Simulation summary

MACE-MPA-0 (machine-learned potential) run on N1 Ti1 (P6_3/mmc, no. 194), P63/mmc symmetry prior to optimization finished: energy relative to the rock-salt phase = 131.5 meV per atom
WC run on Ca1 O1 (P6_3/mmc, no. 194) (remark: doubtful: it includes the strain energy of another functional's geometry) finished: energy relative to the rock-salt phase = 93.51 meV per atom
PBEsol run on O1 Sr1 (Pm-3m, no. 221) finished: energy relative to the rock-salt phase = 371.7 meV per atom
PBEsol run on B8 BaO, P63/mmc symmetry prior to optimization finished: energy relative to the rock-salt phase = 2.70 meV per atom
TPSS run on RbCl (R3m) (remark: doubtful: it includes the strain energy of another functional's geometry) finished: energy relative to the rock-salt phase = 25.90 meV per atom
PBEsol run on CsCl-type SrTe finished: energy relative to the rock-salt phase = 210.5 meV per atom
LDA run on MgO (R-3m) (remark: doubtful: it includes the strain energy of another functional's geometry) finished: energy relative to the rock-salt phase = 62.17 meV per atom
RPA@r2SCAN run on SnTe (R3m) (remark: doubtful: it includes the strain energy of another functional's geometry) finished: energy relative to the rock-salt phase = -0.95 meV per atom